Simulation summary

* clean AlAs (110), neutral Sn atom on Al's site, 1.36 nm² cell: r2SCAN+rVV10 average bond length between Sn in the outermost atomic layer and its host neighbors 2.64 Å, d_mean of the Sn–host bonds, Sn in the 2nd atomic layer 2.62 Å, mean Sn–host bond length d_avg at a site in the third atomic layer 2.61 Å, mean Sn-host bond length, fourth atomic layer 2.60 Å, mean bond length ⟨d(Sn–host)⟩ for Sn at a site in the 6th atomic layer 2.61 Å
* a free-standing (112) film of 8 cation layers cut from tetragonal (P42/nmc) HfO2, indexed on a 3.6 × 3.6 × 5.2 Å cell, with 1 × (O added as a peroxide) on each face per 36 Å² cell: r2SCAN+rVV10 (remark: not checked against measurements; the bare film is only metastable) adsorption energy per O atom as peroxide, relative to the bare film and O2 (negative if favorable) -0.732 eV, Δ(E_vac − E_VBM) relative to the bare film (bulk VBM, mean of the two faces) 1.34 eV